When the reaction RuHCl(CO)3* + H* → RuCl(CO)3* + H2* on Ru(0001) is calculated with rev-vdW-DF2 (remark: this method puts whole depositions too far uphill; a ligand is bound by another atom than usual), the reaction energy (each species adsorbed separately) is 0.13 eV.

When the surface step NH3* + Br* → NH2* + HBr* on an Mo(110) slab carrying 6.2 preadsorbed Br atoms per nm² (slab area 1.12 × 10⁻¹⁴ cm² per cell) is calculated with RPBE//rev-vdW-DF2 (remark: not checked against measurements), the reaction energy (each species adsorbed separately) is 1.64 eV.

When the reaction Ru(tmm)(CO)3 → Ru(tmm)(CO)2* + CO (Ru(tmm)(CO)3 = tricarbonyl(trimethylenemethane)ruthenium) on chlorine-functionalized SiO2(101) in the α-cristobalite phase with 4.9 Cl per nm² (1.63 nm² of surface per supercell) is calculated with r2SCAN+rVV10 (remark: not checked against measurements), the reaction energy (from the separated reactants to the adsorbed products) is 1.16 eV, the reaction energy (from the separated reactants to the separated products) is 1.33 eV and the desorption energy of the gaseous product is 0.18 eV.

When the reaction SiH3* → SiH2* + H* (decomposition of an adsorbed fragment; the group's H moves to a surface Ge atom that is three or more bonds from its site, and its Si atom bonds to a surface Ge atom that is two bonds from its site) at the two atoms of one dimer (Ge-SiH3 and Ge-H) on otherwise clean 1 ML Ge/Si(001)-(2×1) (slab model with a 2.36 nm² lateral cell) is calculated with HSE06-D3(BJ)//r2SCAN+rVV10 (remark: not checked against measurements; a state with two lone dangling bonds may have a lower, spin-polarized form), the reaction energy is 0.18 eV.

When the surface reaction SiIN(CH3)2_ads → N(CH3)2_ads + SiI_ads on TaSi2(10-12), Si termination is calculated with optB88-vdW//rev-vdW-DF2 (remark: not checked against measurements), the reaction energy (each species adsorbed separately) is -0.22 eV.

We ran rev-vdW-DF2//r2SCAN+rVV10 on the etch step (*Si)Si(OH)3 + OH(g) → *Si• + Si(OH)4(g) (OH• breaking the last Si-Si back bond; once the site has reacted with 2 H2O) on (2×1)-reconstructed Si(100) carrying one H on every dimer atom (periodic surface cell, 1.18 nm² in area) (remark: not checked against measurements) and found that its reaction energy (from the separated reactants to the separated products) is -3.15 eV.

We ran rev-vdW-DF2 on SiHF(a) → SiH(a) + F(a) on the Si-terminated (112) face of the tetragonal polymorph of WSi2 (remark: not checked against measurements; the surface itself rearranges) and found that its reaction energy (each species adsorbed separately) is -0.34 eV.

When the reaction AlClI* → AlCl* + I* on Al-terminated θ-CuAl2(001) is calculated with RPBE//rev-vdW-DF2 (remark: this method puts whole depositions too far uphill), the reaction energy (each species adsorbed separately) is 0.30 eV.

When the reaction N-H* + Ru(dmpd)2 → N-Ru(dmpd)* + Hdmpd (Ru(dmpd)2 = bis(2,4-dimethylpentadienyl)ruthenium) at a full inhibitor layer of acetic acid (bound by AcOH + NH2* → C2H3O2* + NH3; 4.3 per nm²) on a-Si3N4 with 4.3 NH2/nm² and 4.3 NH/nm² (1.16 nm² of surface per supercell) is calculated with ωB97M-V//r2SCAN+rVV10 (remark: not checked against measurements; a spectator ligand has slipped on or left its metal; its edge-sharing tetrahedra may be unusually reactive; one patch of a glass that a learned potential made; the slab has a lower form), the reaction energy (from the separated reactants to the adsorbed products) is 2.16 eV.

When the reaction [C2H3O2]* + HfCp(NMe2)3 → NMe2* + [C2H3O2]Hf(C5H5)(NMe2)2* (HfCp(NMe2)3 = (cyclopentadienyl)tris(dimethylamido)hafnium) at a full inhibitor layer of acetic acid (bound by AcOH → C2H3O2* + ½ H2; 6.7 per nm²), less one molecule per cell, on bare (111) face of copper (1.48 nm² of surface per supercell) is calculated with optB88-vdW//r2SCAN+rVV10 (remark: not checked against measurements; other bonds change too), the reaction energy (from the separated reactants to the adsorbed products) is -0.47 eV.

When the reaction Co(Cp)* → Co(cyclo[CCHCHCHCH])* + H* on Si-terminated CoSi2(111) precovered with 2.0 Co(Cp) per nm² (slab area 1.49 × 10⁻¹⁴ cm² per cell) is calculated with RPBE//rev-vdW-DF2 (remark: this method puts whole depositions too far uphill), the reaction energy (each species adsorbed separately) is 0.52 eV.

We ran optB88-vdW//rev-vdW-DF2 on the surface step N2H4* + Cl* → NH2NH* + HCl* on an Rh(111) slab carrying 4.0 preadsorbed Cl atoms per nm² (slab area 1.01 × 10⁻¹⁴ cm² per cell) (remark: not checked against measurements; an adsorbed state may be short-lived) and found that its reaction energy (each species adsorbed separately) is 1.02 eV.

When the reaction MoCl5 → MoCl4* + Cl* at a full inhibitor layer of aniline (bound by aniline + OH* → C6H6N* + H2O; 4.2 per nm²) on OH-terminated amorphous HfO2 (6.7 OH nm⁻²) (1.19 nm² of surface per supercell) is calculated with rev-vdW-DF2//r2SCAN+rVV10 (remark: not checked against measurements; a surface atom is drawn up, over an unknown barrier; one patch of a glass that a learned potential made), the reaction energy (from the separated reactants to the adsorbed products) is 0.30 eV.

When the surface reaction MoBr4* + SiI3* ⟶ MoBr3* + SiBrI3* on the Si-terminated tetragonal MoSi2(112) slab is calculated with RPBE//rev-vdW-DF2 (remark: this method puts whole depositions too far uphill), the reaction energy (each species adsorbed separately) is -0.61 eV.

We ran r2SCAN+rVV10//rev-vdW-DF2 on the reaction CH3CO* → CH3C* + O* on Al/Co-terminated CoAl(110) (remark: not checked against measurements; the slab's lower magnetic state isn't used) and found that its reaction energy (each species adsorbed separately) is -0.82 eV.

When the reaction AlBr2Cl* → AlBrCl* + Br* on Al/Sc-terminated Al3Sc(111) is calculated with optB88-vdW//rev-vdW-DF2 (remark: this method puts whole depositions too far uphill), the reaction energy (each species adsorbed separately) is -0.19 eV.

When the reaction Ti(N(CH3)2)2* → Ti(CH3NCH2)(N(CH3)2)* + H* on Al-terminated γ-TiAl(110) is calculated with rev-vdW-DF2 (remark: this method puts whole depositions too far uphill), the reaction energy (each species adsorbed separately) is -0.28 eV.

When HCOO(ads) → CO2(ads) + H(ads) on the Co(0001) surface is calculated with optB88-vdW//rev-vdW-DF2 (remark: not checked against measurements), the reaction energy (each species adsorbed separately) is 0.31 eV.

When the reaction Ge-H* + SnCl4 → Ge-Cl* + SnHCl3 on Ge(100)-2×1:H, with a single H on every dimer atom (1.28 nm² of surface per supercell) is calculated with rev-vdW-DF2//r2SCAN+rVV10 (remark: not checked against measurements), the reaction energy (from the separated reactants to the adsorbed products) is -0.41 eV, the reaction energy (from the separated reactants to the separated products) is -0.13 eV and the desorption energy of the gaseous product is 0.28 eV.

We ran rev-vdW-DF2//r2SCAN+rVV10 on the reaction SiMe3(NMe2) → SiMe3* + NMe2* (SiMe3(NMe2) = (dimethylamino)trimethylsilane) on amorphous MoO3 with 4.1 OH/nm² (model of the native oxide on Mo) (1.46 nm² of surface per supercell) (remark: not checked against measurements; one patch of a glass that a learned potential made) and found that its reaction energy (from the separated reactants to the adsorbed products) is -1.22 eV.

We ran rev-vdW-DF2 on Ta(NH3)Br4* → Ta(HBr)(NH2)Br3* on the N-terminated ε-TaN(10-11) surface (remark: this method puts whole depositions too far uphill) and found that its reaction energy (each species adsorbed separately) is 1.27 eV.

We ran optB88-vdW//rev-vdW-DF2 on the reaction CH3OH* → CH2OH* + H* on Si-terminated Mo5Si3(110) (remark: not checked against measurements) and found that its reaction energy (each species adsorbed separately) is -0.18 eV.

When the reaction Mo(CO)6 → Mo(CO)5* + CO* at a full inhibitor layer of 1,2,4-triazole (bound by triazole → C2H3N3*; 2.7 per nm²), less one molecule per cell, on bare W(110) (1.48 nm² cell) is calculated with r2SCAN+rVV10 (remark: not checked against measurements), the reaction energy (from the separated reactants to the adsorbed products) is -4.60 eV.

When dissociation of adsorbed B2 into 2 adsorbed B atoms on Al/Ir-terminated IrAl(110) is calculated with r2SCAN+rVV10//rev-vdW-DF2 (remark: not checked against measurements), the reaction energy (each species adsorbed separately) is -0.95 eV.

We ran r2SCAN on r2SCAN+rVV10 geometries on the reaction Si-O + HCl → Si-Cl + H-O of one molecule with one Si-O bond in p-OSG (SiCOH) with 2 CH3 per 3 Si (cell composition Si27C18O45H54) (attack at Si bearing 3 O and 1 C, leaving O attached to 2 Si with a bond angle of 151°, at one 1.63 Å bond selected for a low-energy product) (remark: the same calculation in r2SCAN+rVV10 missed its lab check on reaction energies; the glass is a bond-switching model) and found that its reaction energy (from the free gas and the empty glass, negative if favourable) is -0.07 eV.

We ran RPBE//r2SCAN+rVV10 on the etch step *AlF + *N + HF(g) + H2O(g) → *AlF-F + *N-H + H2O(g) (HF splitting its H-F bond over AlF and N, with H2O as the proton's relay) on AlN(0001), with three F for every four top Al atoms (reactant geometry around one N of the site: r(N-Al) = 1.91, 1.93, 1.94, 1.95 Å, in-plane cell area 1.00 nm²) (remark: not checked against measurements; other bonds change too; the polar slab has an unscreened field) and found that its reaction energy (from the separated reactants to the separated products, at the best site found) is -0.23 eV.

When CNH2_ad → CNH_ad + H_ad on RhSi(011) (MnP-type, Si-terminated, axes b < a < c) is calculated with RPBE//rev-vdW-DF2 (remark: not checked against measurements), the reaction energy (each species adsorbed separately) is 0.01 eV.

We ran RPBE//rev-vdW-DF2 on SiClF* → SiF* + Cl* on the Si-terminated Mo3Si(110) surface (remark: not checked against measurements) and found that its reaction energy (each species adsorbed separately) is 0.08 eV.

We ran optB88-vdW//rev-vdW-DF2 on the surface reaction SiF3CH3* → SiF2CH3* + F* on the Ni-terminated δ-Ni2Si(100) surface (axes b < a < c) (remark: not checked against measurements) and found that its reaction energy (each species adsorbed separately) is 0.21 eV.

When the reaction C2H3O2* + H2O → AcOH + OH* at a full inhibitor layer of acetic acid (bound by AcOH + OH* → C2H3O2* + H2O; 5.6 per nm²) on Cu native-oxide surrogate, Cu2O(100) with 5.6 bridging OH per square nanometer (1.43 nm² of surface per supercell) is calculated with rev-vdW-DF2//r2SCAN+rVV10 (remark: r2SCAN+rVV10 missed its lab check on layers' densities and losses; the reference surface relaxed to a lower form), the reaction energy (from the separated reactants to the adsorbed products) is -0.51 eV, the reaction energy (from the separated reactants to the separated products) is 0.19 eV and the desorption energy of the gaseous product is 0.70 eV.

We ran rev-vdW-DF2 on the surface reaction SiI2CH3* → SiICH3* + I* on the Si-terminated PtSi(011) surface (axes b < a < c) (remark: not checked against measurements) and found that its reaction energy (each species adsorbed separately) is -0.36 eV.

We ran ωB97M-V//r2SCAN+rVV10 on the ligand transfer F* + SiCl4 → Cl* + SiFCl3, which hands Cl to a top Al atom (originally bonded to 3 O and 3 F) on fluorinated α-Al2O3(0001), with 15.3 F per nm² (1.37 nm² cell) (remark: not checked against measurements; a surface atom is also pulled from its site) and found that its reaction energy (from the separated reactants to the adsorbed products, before desorption) is 1.73 eV.